PBEsol gives a (100) slab of AcNaPb2S4 (space group I4/mmm) (11.8-Å-thick slab) an ionization energy of 4.39 eV. GAM predicts that the (110) surface of Pt5B2 (space group C2/c) (9.0 Å film) has a vacuum work function of 4.97 eV. r2SCAN+rVV10 predicts that CaIr2Si2Sr (space group P4mm) has an average DOS within approximately ±0.4 eV of the Fermi level of 0.441 states/eV per atom. r2SCAN+SOC gives a neutral Ti-on-Hf antisite in HfTi4N4 (space group I4/m) (36-atom cell) an average DOS within approximately ±0.4 eV of the Fermi level of 0.463 states/eV per atom.